DFT results

crystal & space group & theory & remark & volume per atom [A^3/atom] \\
\hline
Nb-Au compound Nb$_4$Au & C2/m & r²SCAN & - & 17.8 \\
IrCoGe$_2$Si$_2$ & C2/m & PET-OMat-S (machine-learned potential) & - & 15.3 \\
NaLiScSbS$_4$ & P2/m & PBEsol & - & 19.8 \\
Sc2Zr3Ni2 & C2/m & PET-OMat-S (machine-learned potential) & - & 19.8 \\
BaCaAsF & P4/nmm & PBEsol & - & 26.1 \\
TlAuI6 & C2/m & LDA & doubtful: it relaxed to a cell whose proportions differ from the given one's by over 8% & 35.3 \\
TiTaW2 & F-43m & EAM (force field) & - & 16.8 \\
Pt7ZnCu & P312 & HSEsol & - & 14.3 \\